LiSrN(101) surface in P42/mmc, no. 131, top layer a half-occupied layer of Li, then Sr, from the bulk band edges
functional: r2SCAN
electron affinity (EA): 1.32 eV

MgSe(10-14) surface in R3m, no. 160, top layer Se, then Mg, from the bulk band edges
functional: r²SCAN+rVV10
electron affinity (EA): 2.92 eV

Bi3NbO7 in C2221, (001) surface, ending in O over O and BiNb, from the bulk band edges
functional: HSE06
electron affinity (EA): 3.25 eV

Li7NbO6(11-26) surface in R3, no. 146, top layer O, then LiO, from the bulk band edges
functional: r2SCAN
electron affinity (EA): 1.12 eV